DFT results

DFT (PBEsol) run on Sc2TiInN [P4/mmm] (remark: doubtful: the cell and its end members may not have kept one structure) finished: energy of mixing ΔE_mix (reference states: Ti₃InN and Sc₃InN, both in space group Pm-3m) = 26.32 meV/atom
optPBE-vdW run on scandium titanium indium nitride ScTi₂InN [P4/mmm] (remark: doubtful: the cell and its end members may not have kept one structure) finished: energy of mixing ΔE_mix (reference states: Ti₃InN and Sc₃InN, both in space group Pm-3m) = 23.04 meV/atom